Computed values

compound  symmetry  system  measured  method  calculated widest gap in the density of states around E_F [eV]  calculated HOMO-LUMO gap [eV]
PbSnS2  R-3m  Al substituting for Sn, 1 in 7  undoped PbSnS2 (Pnma): optical gap = 1.05 eV  DFT-r2SCAN  0.577  0.000
GeBi4S7  Cm  -  -  DFT (LDA)  0.692  0.692
Sn2Ge3S2Se3  Cm  neutral germanium vacancy (next to 2 S and 4 Se), 30-atom cell  -  DFT-HSE06  0.277  0.000
Al8P2As3Sb3  Cm  -  -  DFT-r2SCAN  1.142  1.142
In4AlSb5  I-4  -  -  HSE06+SOC  0.478  0.478
CdGeP2 chalcopyrite  -  -  band gap = 1.8 eV (0 K)  SCAN+rVV10  1.105  1.105
Al10Ge2O19  Cmc21  -  -  DFT-HSE06  4.195  4.195
CdP2  Pna2_1  gold dopant on a cadmium site, 25% Au  undoped CdP2 (phase not stated): band gap = 2.02 eV  DFT-r2SCAN  1.282  0.000
orthorhombic Ga2Se3  -  -  Ga2Se3 (β, Cc): band gap = 1.98 eV (300 K, indirect, optical absorption)  r2SCAN+D3(BJ)-ATM  1.067  1.067
ZnAl2SeTe3  P1  gallium dopant on an aluminum site (site 2 of 2), 10% Ga  -  DFT-r2SCAN  1.886  1.886
La3O4At  P4/mmm  selenium dopant on an oxygen site, 1 in 16  -  DFT-PBEsol  1.805  1.805
SrHfV2O8  C2/m  sulfur dopant on an oxygen site (site 2 of 3), 1 in 32  -  DFT-HSE06  3.882  3.882
zircon-type BiVO4  -  -  -  DFT-HSE06  3.870  3.870
Ga4Al2P3As3  Pm  neutral phosphorus on the arsenic site (site 2 of 3), 24-atom cell  -  DFT (LDA)  1.094  1.094
CdInGaSe2Te2  C2  neutral tellurium vacancy, 35-atom cell  -  LC-ωPBE+SOC  5.856  5.856
Hf2TiZrO8  I-4  neutral hafnium on the zirconium site, 48-atom cell  -  r2SCAN+D3(BJ)-ATM  3.887  3.887